monoclinic ordered W0.5Mo0.5S1.5Se0.5 (C2/m), atomically thin sheet, 1-layer
functional: vdW-DF-cx
remark: doubtful
VBM depth below vacuum: 5.59 eV

Sb2Se2S, atomically thin sheet
functional: LDA
remark: doubtful: it includes the strain energy of another functional's geometry
mixing energy relative to isostructural Sb2S3 and Sb2Se3 sheets: 2.923 meV atom⁻¹

cubic Rb2ReCl6 (Fm-3m), neutral Cl vacancy, 36-site supercell
functional: HSE
remark: not the ground state; doubtful
computed largest gap near EF: 1.797 eV
computed HOMO-LUMO energy gap ΔEHL: 1.797 eV
M_tot per cell: 5 μB
maximum site-projected spin moment: 3.321 μB

(10-10) hexagonal Ca2Ag surface (P-62m), 14.1 Å thick
functional: HSE
remark: doubtful: it includes the strain energy of another functional's geometry
surface energy σ: 0.54 J/m2

G-phase Ti6Ni7Al16, neutral Ni-on-Al antisite (12-fold site), 29-atom supercell, referenced to the pure elements
functional: r²SCAN
formation enthalpy: 0.43 eV

(010) monoclinic MgBeSe2 surface (Cm), 5.8 Å thick
functional: GGA-PBEsol
computed bandgap energy: 2.29 eV

tetragonal BaMg8Al4 (I4/mmm), neutral native Ba interstitial, 52-site supercell
functional: GGA-PBEsol
electronic DOS in a window of about ±0.4 eV centered on the Fermi energy: 0.432 states/eV per atom

copper monoiodide, neutral Cu vacancy in a sheet, I-rich limit, 36-atom supercell
functional: r²SCAN
formation enthalpy: -0.66 eV

trigonal TeAsCl (P3m1), atomically thin sheet, 1-layer
functional: HSE06+D3(BJ)
remark: doubtful: it includes the strain energy of another functional's geometry
formation energy per atom: -0.18 eV atom⁻¹

trigonal NaMgCuF6 (P312), neutral native Cu interstitial, 27-atom supercell, referenced to the pure elements
functional: GGA-PBEsol
formation enthalpy: -1.55 eV

molybdenite (moly disulfide) (P63/mmc), Co dopant on a Mo site, 1 of 8 replaced
functional: LAK
M_tot per cell: 3 μB
maximum site-projected spin moment: 1.960 μB

rhombohedral KNa2ScBr6 (R3), Zr dopant on a Sc site, 1 of 4 replaced
functional: HSE
computed largest gap near EF: 3.118 eV
computed HOMO-LUMO energy gap ΔEHL: 1.654 eV
M_tot per cell: 1 μB
maximum site-projected spin moment: 0.711 μB